Calculations on HfCp(NMe2)3 adsorbed on fluorinated wurtzite ZnO(10-10), with 11.9 F per nm² (coverage 0.50 per nm², intact) with r²SCAN+rVV10 (remark: the surface is metastable, as it has a lower form; a bond of the surface opens) yield a minimum Hf-F distance between adsorbate Hf and surface F of 2.17 Å, a minimum N-Zn distance between adsorbate N and surface Zn of 1.94 Å, a largest change in Hf–N bond distance upon adsorption of 0.286 Å, a largest change in Hf–C bond distance upon adsorption of -0.085 Å and a largest change in C–N bond distance upon adsorption of 0.038 Å.
With r²SCAN+rVV10, we obtain for HfCl4 adsorbed on silicon (100)-(2×1) terminated with one F per dimer atom (not dissociated, surface concentration 0.85E14 cm-2) (remark: at best metastable, as a reacted form is lower in r2SCAN+rVV10) a minimum Hf-F distance between adsorbate Hf and surface F of 2.49 Å and a largest change in Hf–Cl bond distance upon adsorption of 0.039 Å.